Computed values

NiIrGe2 (Pmn21) by DFT (r2SCAN) -> absorption of a small sphere in water (400 to 700 nm) 12 μm²/μm³, absorption of a small sphere in water (700 to 1350 nm) 3.3 μm²/μm³
orthorhombic CaYCuSeS₂ (Cmcm, no. 63) by hybrid DFT (HSE06) -> calculated least direct gap 2.17 eV, calculated band gap with spin-orbit coupling 2.07 eV
orthorhombic Mg₈Pt₂Si (Immm, no. 71) by DFT (r2SCAN) -> nearest neighbours (Mg–Pt) 2.71 Å, nearest neighbours (Mg–Mg) 2.79 Å, nearest neighbours (Mg–Si) 2.81 Å
NbMnRh2 (P4/mmm) by DFT (r2SCAN) (remark: metallic, and in good metals electrons carry most of the heat) -> bulk over shear modulus 2.72, longitudinal sound speed 5.62 km/s, transverse sound speed 2.79 km/s, mean sound speed 3.13 km/s, Debye temperature 380 K, minimum lattice thermal conductivity 1.0 W/(m K)